Crystal & Symmetry & System & Method & Remark & Result & measured \\
\hline
K₂CdSnS₄ & I4̄2m, no. 121 & - & HSE06 hybrid DFT & - & calculated VBM–CBM gap 3.22 eV & K2CdSnS4 (monoclinic): band gap 2.2 eV \\
InAlP₂ & I4̄2d, no. 122 & under biaxial strain of +3% in the (001) plane & HSE06 hybrid DFT & without LO-TO splitting & ω_max(Γ) 422 cm-1 & - \\